compound & symmetry & case & functional & remark & result \\
\hline
wurtzite AlN & P63mc & Re on Al's site, net spin 4 μB at charge 0 and 5 μB at charge -1, in a metastable form at charge 0 & DD-r2SCAN & - & transition level above valence band (0/-1) 4.43 eV; transition level below conduction band (0/-1) 2.22 eV \\
α-Al2O3 & - & carbon-carbon pair (C_O–C_O), ground-state configuration in each charge state & r²SCAN & not checked against measurements & transition level above valence band (+1/0) 3.29 eV; pressure coefficient of the transition level's height above the valence band (+1/0) -8 meV/GPa; pressure coefficient of the transition level's depth below the conduction band (+1/0) 57 meV/GPa \\
bixbyite In2O3 & Ia-3 & Rh on In's site, on the In site with 6 O neighbours at a mean 2.18 Å, net spin 2 μB at charge +2 and 1 μB at charge +1 & HISS & the host itself traps this carrier about as well; this method missed its lab check & transition level above valence band (+2/+1) 0.60 eV; transition level below conduction band (+2/+1) 2.95 eV \\
Al7BN8 & Cm & interstitial Pt, an ordered alloy & G₀W₀@r2SCAN + r2SCAN relaxation energies & a lower state may be missing; spin-orbit coupling matters here, and is left out; less sure for a partly filled d or f shell; the host's gap may be too narrow; not converged with the cell's size; not checked against measurements & transition level above valence band (+2/+1) 1.08 eV; transition level above valence band (+1/0) 1.56 eV; transition level above valence band (0/-2) 4.93 eV \\
C on Se's site beside a vacancy of Se across the layer in free-standing monolayer 2H-MoSe2 & - & - & HSE & the defect holds the carrier little better than the perfect sheet does; such values missed their lab check & transition level above valence band (-1/-2) 2.28 eV; transition level below conduction band (-1/-2) -0.31 eV; transition level relative to the vacuum level (-1/-2) -3.44 eV \\
tetragonal ZrSiO4 & I41/amd, #141 & calcium atom occupying a silicon lattice site (Ca_Si) & G₀W₀@r2SCAN + r2SCAN relaxation energies & a charge may not be stable; the host's gap may be too narrow; the carriers probably lie mostly on the host's atoms; not converged with the cell's size; not checked against measurements & transition level above valence band (+3/+2) 0.56 eV; transition level above valence band (+2/+1) 1.49 eV \\
Ge & - & vacancy-indium pair (V_Ge–In_Ge), spin-polarized, total moment 0 μB at charge state -1 and 1 μB at charge state -2 & DD-r2SCAN & it has rearranged away from the named sites; the spin is unsure; depends on the cell's size & transition level above valence band (-1/-2) 0.38 eV; transition level below conduction band (-1/-2) 0.33 eV \\
NO_Se in free-standing monolayer 1T-PtSe2 & - & - & rev-vdW-DF2 & depends on the cell's size; such values missed their lab check & transition level above valence band (0/-1) 1.07 eV; transition level below conduction band (0/-1) 0.24 eV; transition level relative to the vacuum level (0/-1) -4.79 eV \\
GaN & - & nitrogen-hydrogen pair (N_i–H_i), spin-polarized, total moment 1 μB at charge state +1 and 0 μB at charge state 0 & r²SCAN & this method missed its lab check & transition level above valence band (+1/0) 1.22 eV; transition level below conduction band (+1/0) 1.15 eV \\
4H-SiC & P63mc & Sc on Si's site next to Si on C's site, in its lowest form at each charge & DD-r2SCAN & its two charges lie on unlike sites or axes; not checked against measurements & transition level above valence band (+3/+1) 1.07 eV; pressure coefficient of the transition level's height above the valence band (+3/+1) 22 meV/GPa; pressure coefficient of the transition level's depth below the conduction band (+3/+1) -19 meV/GPa \\
wurtzite BeO & P63mc, #186 & fluorine atom occupying an oxygen lattice site (F_O), spin-polarized, total moment 1 μB at charge state 0 and 0 μB at charge state -1 & HSE & one charge is never the lowest (negative U) & transition level above valence band (0/-1) 7.35 eV; transition level below conduction band (0/-1) 2.21 eV \\
beta-Si3N4 & - & carbon atom occupying a silicon lattice site (C_Si), spin-polarized, total moment 1 μB at charge state +1 and 0 μB at charge state 0 & HSE & - & transition level above valence band (+1/0) 0.45 eV; transition level below conduction band (+1/0) 5.32 eV \\
tantalum atom replacing sulfur in a free-standing 2H-MoS2 monolayer & - & - & HSE & such values missed their lab check & transition level above valence band (+1/0) 1.27 eV; transition level below conduction band (+1/0) 0.95 eV; transition level relative to the vacuum level (+1/0) -5.10 eV; transition level above valence band (0/-1) 2.31 eV; transition level below conduction band (0/-1) -0.09 eV; transition level relative to the vacuum level (0/-1) -4.07 eV \\
rutile SnO2 & P42/mnm, #136 & molybdenum atom occupying a tin lattice site (Mo_Sn), ground-state configuration in each charge state & HSE & not checked against measurements & transition level above valence band (+2/+1) 1.23 eV; pressure coefficient of the transition level's height above the valence band (+2/+1) -1 meV/GPa; pressure coefficient of the transition level's depth below the conduction band (+2/+1) 56 meV/GPa \\
anatase (TiO2) & - & nitrogen atom occupying an oxygen lattice site (N_O), M_tot = 1 μ_B at q = +4, M_tot = 2 μ_B at q = +3, metastable state at q = +4 & DD-r2SCAN & it has rearranged away from the named sites; one charge is never the lowest (negative U) & transition level above valence band (+4/+3) 2.35 eV; transition level below conduction band (+4/+3) 1.62 eV \\
2H-MoTe2 & P63/mmc, #194 & interstitial silver (Ag_i) & DD-RSH-CAM & a lower state may be missing; a less sure level; may be too deep; less sure for a partly filled d or f shell; this method missed its lab check & transition level above valence band (+1/0) 0.99 eV; transition level below conduction band (+1/0) 0.15 eV \\